r2SCAN+rVV10 gives CsLiGd2S4 (Cmcm, #63) an average volume of cesium atoms by Bader partitioning of 33.9 Å^3, an average volume of lithium atoms by Bader partitioning of 3.3 Å^3, an average volume of gadolinium atoms by Bader partitioning of 17.2 Å^3 and an average volume of sulfur atoms by Bader partitioning of 32.2 Å^3. r2SCAN meta-GGA gives Ti5NbIr6 (Immm, #71) a bulk modulus of 250 GPa. r2SCAN+rVV10 predicts that Ca5Bi3O (I4/mcm, #140) has an average volume of calcium atoms by Bader partitioning of 15.3 Å^3, an average volume of bismuth atoms by Bader partitioning of 52.7 Å^3 and an average volume of oxygen atoms by Bader partitioning of 18.1 Å^3. r2SCAN+rVV10 gives BaSr2As6 (Cmmm) an imaginary part of the interband dielectric function at 0.5 eV of 73, an imaginary part of the interband dielectric function at 0.75 eV of 27, an imaginary part of the interband dielectric function at 1 eV of 16, an imaginary part of the interband dielectric function at 1.25 eV of 14, an imaginary part of the interband dielectric function at 1.5 eV of 9.7 and an imaginary part of the interband dielectric function at 2 eV of 7.6. r2SCAN meta-GGA gives Ti6CoGe2 (P-62m, #189) an electric field gradient (EFG) V_zz at cobalt nuclei of 10.1 ×10²¹ V/m², a Co quadrupolar asymmetry parameter η_Q of 0.00, a magnitude of the Co quadrupole coupling constant of 103 MHz, a max. NQR freq. (Co) of 22.1 MHz, an electric field gradient (EFG) V_zz at germanium nuclei of 10.5 ×10²¹ V/m² and a Ge quadrupolar asymmetry parameter η_Q of 0.02. r2SCAN meta-GGA predicts that Ti4Nb3Mo4 (C2/m, #12) has an imaginary part of the interband dielectric function at 0.5 eV of 164, an imaginary part of the interband dielectric function at 0.75 eV of 87, an imaginary part of the interband dielectric function at 1 eV of 52, an imaginary part of the interband dielectric function at 1.25 eV of 38, an imaginary part of the interband dielectric function at 1.5 eV of 29 and an imaginary part of the interband dielectric function at 2 eV of 23. r2SCAN meta-GGA gives Ru2Rh3Pt4 (C2/m, #12) a theoretical band-gap energy (incl. SOC) of 0.00 eV. r2SCAN+rVV10 predicts that K2UI8 (C2/m, #12) has an average partial charge on potassium by Bader partitioning of 0.85 e, an average partial charge on uranium by Bader partitioning of 2.01 e and an average partial charge on iodine by Bader partitioning of -0.46 e.